DFT results

H_i in a-In-Si-Zn-O (In:Si:Zn = 3:1:2), 145-atom supercell, sample 3 by HISS (remark: a learned potential made the glass; the activation energy is too high, to judge by measurements on In-Ga-Zn oxides) -> long-range migration barrier from the lowest-energy site, charge state +1 1.16 eV
interstitial H in amorphous In-Ga-Sn-Zn oxide (In:Ga:Sn:Zn = 2:1:1:2), 145-atom sample no. 5 by DD-PBE0 (remark: a learned potential made the glass; the activation energy is too high, to judge by measurements on In-Ga-Zn oxides) -> long-range migration barrier from the lowest-energy site, charge state +1 1.40 eV
interstitial H in amorphous In-W-O with an In/W atomic ratio of 14/1, 156-atom supercell, sample 5 by HSE06 (relaxed in HSE06) (remark: a learned potential made the glass; the activation energy is too high, to judge by measurements on In-Ga-Zn oxides) -> long-range migration barrier from the lowest-energy site, charge state +1 1.38 eV